crystal; symmetry; system; method; remark; ¹¹⁵In isotropic hyperfine constant [MHz]; b(¹¹⁵In) (A∥ = a + 2b) [MHz]
bixbyite In2O3; Ia-3; (Si_In + Mo_In) complex, charge +2, spin 1, on the In site with 6 O at a mean 2.19 Å and the In site with 6 O at a mean 2.19 Å, about C1 symmetry, nucleus: In with 6 O at 2.16 to 2.33 Å, 3.41 Å from the atom with the most spin; r2SCAN on HSE06 geometries; the isotropic part lacks core polarization; 127; 1.40